Calculated properties

Mg2CdHgTe4 (Amm2), neutral Li interstitial, 32-atom cell, from the pure elements | PBEsol+D3(BJ) (remark: doubtful: it includes the strain energy of another functional's geometry) | defect formation energy: -0.19 eV
Au-Ag-In compound Au15AgIn4 (P4/mmm), neutral V_In (site 2 of 2), 40-atom host supercell, chemical potentials taken from the elemental phases | r2SCAN+SOC (remark: doubtful: it includes the strain energy of another functional's geometry) | defect formation energy: 0.83 eV
indium aluminum antimonide In4Al3Sb7 (Cm), neutral V_Al (site 1 of 3), 42-atom host supercell, chemical potentials taken from the elemental phases | MACE-MPA-0 (machine-learned potential) | defect formation energy: 1.31 eV
W-Pd-Sn compound WPd12Sn3 (P4/mmm), neutral W_Sn (site 2 of 2), 32-atom host supercell, chemical potentials taken from the elemental phases | mBEEF (remark: doubtful: it includes the strain energy of another functional's geometry) | defect formation energy: 3.22 eV
IrAgCu2Al4 (P3m1), neutral Al-on-Ag antisite, 32-atom cell, from the pure elements | r2SCAN+SOC | defect formation energy: -0.11 eV
Zr-Ru-Zn compound Zr2RuZn3 (R-3m), neutral V_Zn, 24-atom host supercell, chemical potentials taken from the elemental phases | DFT-PBEsol | defect formation energy: 2.12 eV
Cs-Na-Bi compound CsNa2Bi (Pmmn), neutral V_Cs, 32-atom host supercell, chemical potentials taken from the elemental phases | optB88-vdW (remark: doubtful: it includes the strain energy of another functional's geometry) | defect formation energy: 1.84 eV
CaZn3F8 (Cm), neutral F vacancy (site 4 of 8), 36-atom cell, from the pure elements | DFT (LDA) (remark: doubtful: it includes the strain energy of another functional's geometry) | defect formation energy: 5.54 eV
calcium gold zinc antimonide Ca3Au2Zn2Sb4 (P-3m1), neutral Sb_Zn, 44-atom host supercell, chemical potentials taken from the elemental phases | DFT-r2SCAN | defect formation energy: 1.66 eV
sodium rhodium selenide NaRhSe2 (R-3m), neutral Se_Rh, 28-atom host supercell, chemical potentials taken from the elemental phases | DFT-PBEsol | defect formation energy: 1.84 eV
Ag1 Al1 Si1 Te4 (I-4), neutral Li_i, 35-atom host supercell, chemical potentials taken from the elemental phases | vdW-DF3-opt1 (remark: doubtful: it includes the strain energy of another functional's geometry) | defect formation energy: -0.33 eV
scandium thiophosphate, neutral V_S (site 2 of 4) in a sheet, 36-atom host supercell, chemical potentials taken from the elemental phases | DFT-PBEsol | defect formation energy: 1.27 eV
As3 Ga4 N1 (Amm2), neutral Ga_i, 32-atom host supercell, chemical potentials taken from the elemental phases | DFT-r2SCAN | defect formation energy: 0.68 eV
calcium iron boride CaFeB (P4/nmm), neutral B_i, 24-atom host supercell, chemical potentials taken from the elemental phases | DFT-r2SCAN | defect formation energy: 0.98 eV
Sr2NiCuSb2 (P-6m2), neutral Sb vacancy (next to 3 Cu), 24-atom cell, from the pure elements | DFT-HSE06 (remark: doubtful: it includes the strain energy of another functional's geometry) | defect formation energy: 3.18 eV
C1 In2 O1 Y6 (Fm-3m), neutral V_In, 30-atom host supercell, chemical potentials taken from the elemental phases | DFT-HSE06 (remark: doubtful: it includes the strain energy of another functional's geometry) | defect formation energy: 4.78 eV